DFT results

AmNaCs$_{2}$Br$_{6}$ (space group Fm$\bar{3}$m) by r2SCAN+rVV10 shifted to the HSE06 gap => direct optical absorption coefficient α at λ = 589 nm 0.00 per μm, ideal solar cell efficiency η (thickness L = 0.5 μm, direct absorption) 5.3 %